r2SCAN meta-GGA gives C solute at the Σ5(310)[001] STGB in fcc Cu (optimal segregation site, A = 0.81 nm² per solute atom) a closest C-Cu separation at the solute atom of 1.95 Å, a q_Bader of the C solute of -1.05 e and a Voronoi polyhedral volume of the C solute atom of 7.5 Å³. r2SCAN meta-GGA predicts that C at the coincidence interface of Cu(111) with N-terminated wurtzite AlN(000-1) (most stable site, one solute atom per 0.72 nm², matched at 13:9 surface cells, rotated by 13.9°, AlN strained by -2.2% and -2.2%) (remark: an idealized interface, with no sites tried inside the AlN) has a closest C-Cu separation at the solute atom of 1.90 Å, a q_Bader of the C solute of -0.93 e and a Voronoi polyhedral volume of the C solute atom of 7.8 Å³.